Q: What does r2SCAN-D4//ωB97X-D3(BJ) give for the gas-phase dissociative ionization e⁻ + GaMe2(CH2Ph) → GaMe2⁺ + CH2Ph + 2 e⁻ (remark: not checked against measurements)?
A: The Eth (thermochemical, 0 K) is 8.49 eV.

Task: estimate the r2SCAN on r2SCAN+rVV10 geometries result for a Cl atom (bonded to Ge of the surface) of the adsorbed product of the step MoO2Cl2 → MoO2Cl* + Cl* on bare Ge(100) in the p(2×2) buckled-dimer reconstruction (areal coverage of 0.78 per square nanometer) (remark: the product may have lower forms).
Answer: net Bader charge of the chlorine atom in the ground state -0.55 e, q_Bader(Cl) with the core hole (hole charge included) 0.08 e and core-hole-induced increase in the adsorbate's Bader electron count (overestimates CT) 0.30

Q: What does B2GP-PLYP-D3(BJ)//ωB97X-D3(BJ) give for the gas-phase dissociative electron attachment e⁻ + CrO2H(OiPr) → CrO2(OiPr) + H⁻ (remark: not checked against measurements; the double hybrid and the other functionals disagree; spin-contaminated)?
A: The Eth (thermochemical, 0 K) is 4.22 eV.

Q: What does scalar-relativistic LDA give for an isolated pair of neutral Sr and Re atoms (lowest electronic state found, classical scattering by the repulsive part of the potential, by centre-of-mass energy) (remark: not checked against measurements)?
A: The diffusion cross section at 100 eV is 4.91 Å², the diffusion cross section at 300 eV is 3.23 Å², the diffusion cross section at 1000 eV is 1.86 Å² and the diffusion cross section at 3000 eV is 1.03 Å².

Q: What does harmonic transition-state theory on RPBE//rev-vdW-DF2 give for the decomposition of the AlF adsorbate to Al and F adatoms on molybdenum (321)?
A: The decadic logarithm of the forward rate coefficient in s⁻¹ at 200 °C is 5.7, the decadic logarithm of the forward rate coefficient in s⁻¹ at 300 °C is 6.8, the decadic logarithm of the forward rate coefficient in s⁻¹ at 400 °C is 7.6, the log10 of the backward rate constant in site⁻¹ s⁻¹ at 300 °C and unit coverages is 6.9 and the base-10 logarithm of the reactive sticking coefficient at 300 °C is 0.0.

Q: What does GGA-PBEsol give for the band of the antisymmetric Si-Cl stretch of Cl bonded to Si (one mode per cell) at the reacting site after the step SiH2Cl2(g) → SiHCl2* + H* (at the two atoms of one dimer (bare Si and bare C)) on clean Si(001)-2×1 (2.4 nm² cell) (remark: the product may have lower forms)?
A: The mean length of the bonds involved in the stretch is 2.059 Å.

Q: What does r2SCAN+rVV10//PBE0-D3(BJ) give for the gas-phase reaction Al(CH3)ClI → Al(CH3)Cl + I (remark: not checked against measurements)?
A: The reaction enthalpy at 298 K is 336.9 kJ mol⁻¹.

Task: estimate the optB86b-vdW on r2SCAN geometries result for Ni diffusing interstitially in HfN in Fm-3m (remark: not checked against measurements).
Answer: Em (3D) 0.64 eV, solution energy at the highest saddle point, relative to bulk Ni 6.88 eV, energy of the true interstitial relative to the lowest-energy configuration, in which it occupies a host site 0.22 eV and Em for the direct interstitial mechanism, solute never residing on a host site 0.42 eV

Task: estimate the HSE result for Li_Ga-O_N in wurtzite GaN in P6_3mc (ground-state structure at each charge state q) (remark: not checked against measurements).
Answer: minimum principal component of the elastic dipole tensor, charge state +1, Fermi level at the valence band maximum (positive for expansion) 0.8 eV, second-largest principal value of the elastic dipole tensor Pij at q = +1 with the Fermi level at the valence band edge (positive sign for expansion) 3.8 eV and largest principal elastic dipole component, q = +1, Fermi level referenced to and set at the VBM (positive sign for lattice dilation) 8.1 eV

Task: estimate the CCSD(T)//ωB97X-D3(BJ) result for the gas-phase dissociative electron attachment e⁻ + Et2S → CH3CH2S + C2H5⁻ (parent molecule: diethyl sulfide) (remark: not checked against measurements).
Answer: Eth (thermochemical, 0 K) 3.27 eV

Q: What does GGA-PBEsol give for GB diffusion of Al in the Σ5 (310)[001] symmetric tilt GB of fcc Cu (remark: the same calculation in r2SCAN missed its lab check)?
A: The energy of the segregated solute minus that at its most stable site in bulk Cu is -0.25 eV.

Task: estimate the GGA-PBEsol result for Cl on Al's site in Al8Mo3 in C2/m (the 4i Al site whose nearest neighbor is Al at 2.68 Å, cell with β = 101°) (remark: not checked against measurements; may not be converged with the cell's size).
Answer: formation energy relative to the most stable Cl site in the extreme Al-rich limit, where a native defect has zero formation energy 2.43 eV, formation energy relative to the most stable Cl site in the extreme Mo-rich limit, where a native defect has zero formation energy 0.12 eV and E_f − E_f,min for Cl sites at mid-range chemical potentials 0.75 eV

Q: What does transition-state theory on rev-vdW-DF2//r2SCAN+rVV10 give for the reaction O-H* + Ru(tmm)(CO)3 → O-Ru(CO)3(tmm·H)* (Ru(tmm)(CO)3 = tricarbonyl(trimethylenemethane)ruthenium) at a full inhibitor layer of tris(dimethylamino)(methyl)silane (bound by SiMe(NMe2)3 + H* → SiC5H15N2* + C2H7N; 0.7 per nm²) on SiOCH, modeled as methylated amorphous SiO2 with 2.8 Si-CH3 and 1.4 OH per nm² (supercell area 1.45 nm², p_gas = 10 Pa) (remark: not checked against measurements; one patch of a glass that a learned potential made; the slab may have a lower form; with estimated vibrations)?
A: The log10[k(250 °C)/s⁻¹] for the adsorbed precursor state reacting is -4.1.

Q: What does rev-vdW-DF2 give for one N-for-Si substitution 0.6 Å deep in C54-type TiSi2(111) with Si termination (a < b < c setting, N relaxes off-site) (remark: this method missed its lab check on pure metals; the clean surface is partly reconstructed; metastable, as a structure with a displaced host atom lies lower; reference state: metastable, as a structure with a displaced host atom lies lower)?
A: The segregation energy ΔE_seg referenced to a like site 4.4 Å beneath the surface (negative values favour this site) is -1.74 eV.

Q: What does r²SCAN give for the Σ19 (32-50) twin boundary in WC-type TaN (remark: not checked against measurements; a lower structure may exist)?
A: The work of separation relative to the crystal's relaxed free surfaces is 4.49 J m⁻².

Task: estimate the GGA-PBEsol result for Pca21-phase HfO2 doped with 3.12% La and 3.12% Al (cation-site basis) and containing 1.56% compensating O vacancies (O-site basis) (zero external stress, one Hf30LaAlO63 SQS supercell, one domain, index 1 for the long axis and 3 for the polar axis, pointing along P relative to fluorite) (remark: not checked against measurements).
Answer: elastic stiffness coefficient c44 (Voigt notation) 87 GPa, elastic stiffness coefficient c55 (Voigt notation) 84 GPa and elastic stiffness coefficient c66 (Voigt notation) 119 GPa